the gas-phase dissociative ionization e⁻ + CoCp(chd) → CoCp⁺ + chd + 2 e⁻, chd: 1,3-cyclohexadiene by ωB97M-V//ωB97X-D3(BJ) (remark: not checked against measurements; the double hybrid and the other functionals disagree) -> thermodynamic threshold (T = 0 K) 8.94 eV
Si dangling bond (backed by two Si and one Ge) with added SH near the interface of SiO2 on Si0.5Ge0.5(001) strained to Si, 0.8 angstroms inside the Si0.5Ge0.5 from interface 2 by DFT (r2SCAN) (remark: one site in one model; the site was built around H, so may be tight; a lower structure may be missing; its depth differs with its charge; not checked against measurements) -> free-radical SH binding energy (positive for binding), total charge 0 unchanged 2.48 eV, binding energy (positive if bound) relative to a free SH radical, Fermi level at the VBM of Si0.5Ge0.5 2.48 eV, passivation energy relative to a free SH radical (positive for binding), mid-gap Fermi level in Si0.5Ge0.5 2.47 eV, binding energy (positive if bound) relative to a free SH radical, Fermi level at the CBM of Si0.5Ge0.5 2.26 eV